{"formula": "dissociation of adsorbed CH₃NH₂ into CH₃NH* and H* on Si-terminated t-MoSi₂(112) (tetragonal)", "xc": "r²SCAN+rVV10//rev-vdW-DF2", "remark": "not checked against measurements", "reaction energy at infinite separation of the adsorbed species [eV]": -0.49}
{"formula": "CHNC(CH3)NC adsorbed on Al/Co-terminated CoAl(110)", "xc": "r²SCAN+rVV10//rev-vdW-DF2", "remark": "the same calculation in rev-vdW-DF2 missed its lab check; the slab's lower magnetic state isn't used", "formation energy E_f with respect to gaseous CH₄, NH₃ and H₂ [eV]": 5.26}
{"formula": "gas-phase abstraction Co(tmeda)Cl2 + H → Co(tmeda)Cl + HCl", "case": "tmeda: tetramethylethylenediamine", "xc": "ωB97X-D3(BJ)", "ΔS_rxn at 298 K and 1 bar [J/(mol K)]": 51.4, "ZPE correction to ΔH_rxn [kJ mol⁻¹]": 10.4}
{"formula": "amorphous In-Zn oxide (In:Zn = 1:5)", "case": "O atom (bonded to 2 In and 2 Zn; 3.82 Å from the defect) at interstitial H (charge -1; as a hydroxyl; nearest metals Zn at 2.3 Å, Zn at 2.3 Å, In at 2.5 Å, Zn at 2.6 Å and Zn at 2.6 Å)", "xc": "r²SCAN", "remark": "such values missed their lab check; a learned potential made the glass; it may ionize in a larger cell; metals trap two of the electrons, and in HSE06 such forms are almost never as stable as charge +1; includes a lasting rearrangement of the glass", "oxygen-17 quadrupolar coupling C_Q [MHz]": 2.22, "electric-field-gradient (EFG) asymmetry η": 0.38}